crystal  case  method  remark  result
Ga-Zn-O in the amorphous phase (Ga:Zn at. ratio 1:1)  36 Zn atoms, defect-free, melt-quenched sample 5  r2SCAN  not checked against measurements; a learned potential made the glass  mean initial-state Zn 1s binding-energy shift (of the 3 bonded to 3 O, relative to the mean of all) 0.64 eV; mean initial-state Zn 1s binding-energy shift (of the 26 bonded to 4 O, relative to the mean of all) -0.06 eV; mean initial-state Zn 1s binding-energy shift (of the 6 bonded to 5 O, relative to the mean of all) -0.03 eV
amorphous In-Zn oxide (In:Zn = 1:2)  48 Zn atoms, defect-free, quenched sample 7  r2SCAN  not checked against measurements; a learned potential made the glass  mean initial-state Zn 1s binding-energy shift (of the 36 bonded to 4 O, relative to the mean of all) 0.00 eV; mean initial-state Zn 1s binding-energy shift (of the 10 bonded to 5 O, relative to the mean of all) -0.11 eV